First-principles data

With r2SCAN, we obtain for Mn2Cr3V3 [Pmmm, No. 47] a mean interband ε″ (800–2500 nm) of 28.
Calculations on Sr2Ca2Zn3Si5 [P-6m2] with r2SCAN yield a mean interband ε″ (800–2500 nm) of 11.
With r2SCAN, we obtain for AgPdHf [P4/nmm, No. 129] a mean interband ε″ (800–2500 nm) of 13.
With r2SCAN, we obtain for Ta3RuS6 [P6_322, No. 182] a mean interband ε″ (800–2500 nm) of 13.
With r2SCAN, we obtain for BaCuIn2Sn [I4mm] a mean interband ε″ (800–2500 nm) of 20.
With r2SCAN, we obtain for Ba5Ga2Al3Sn [P-6m2] a mean interband ε″ (800–2500 nm) of 21.
Calculations on CoSc3 [Immm, No. 71] with r2SCAN yield a mean interband ε″ (800–2500 nm) of 21.
With r2SCAN, we obtain for SrRh2B2 [I4/mmm] a mean interband ε″ (800–2500 nm) of 19.
Calculations on Ga3Ag6Ba2 [P-62m, No. 189] with r2SCAN yield a mean interband ε″ (800–2500 nm) of 37.
Calculations on SnTiSb [Fddd, No. 70] with r2SCAN yield a mean interband ε″ (800–2500 nm) of 38.
With r2SCAN+rVV10, we obtain for Bi3SnZnLa2 [P-4m2, No. 115] a mean interband ε″ (800–2500 nm) of 26.
With r2SCAN+rVV10, we obtain for SnSc4SbTe2 [P2/m, No. 10] a mean interband ε″ (800–2500 nm) of 10.
Calculations on Rh6LaGe3Sb [P-6m2, No. 187] with r2SCAN yield a mean interband ε″ (800–2500 nm) of 31.
Calculations on Sc2Cu3Si [P63/mmc] with r2SCAN yield a mean interband ε″ (800–2500 nm) of 43.
Calculations on Zn2MoTi3 [P4/mmm, No. 123] with r2SCAN yield a mean interband ε″ (800–2500 nm) of 30.
With r2SCAN, we obtain for Pt2Sr3Si4 [C2/m, No. 12] a mean interband ε″ (800–2500 nm) of 19.
With r2SCAN, we obtain for Sn3Au2Ba2 [Cmcm, No. 63] a mean interband ε″ (800–2500 nm) of 22.
Calculations on SnNiTb [Pnma, No. 62] with r2SCAN yield a mean interband ε″ (800–2500 nm) of 21.
With r2SCAN, we obtain for RuSmAsO [P4/nmm, No. 129] a mean interband ε″ (800–2500 nm) of 4.3.
Calculations on TaSiSe [P4/nmm, No. 129] with r2SCAN+rVV10 yield a mean interband ε″ (800–2500 nm) of 12.
With r2SCAN, we obtain for WSc3B7 [Cmcm, No. 63] a mean interband ε″ (800–2500 nm) of 29.
With r2SCAN, we obtain for Rh2ReTi3 [P4/mmm, No. 123] a mean interband ε″ (800–2500 nm) of 30.
With r2SCAN, we obtain for AuCuPd2 [R3m, No. 160] a mean interband ε″ (800–2500 nm) of 33.
Calculations on Al2In4Ba3 [C2/m, No. 12] with r2SCAN yield a mean interband ε″ (800–2500 nm) of 20.